Computed values

Formula, Symmetry, Theory, Average electron effective mass [m_0]
MgIn2GeN4, I-42m, "HSE06 with spin-orbit coupling where it matters, over all directions", 0.18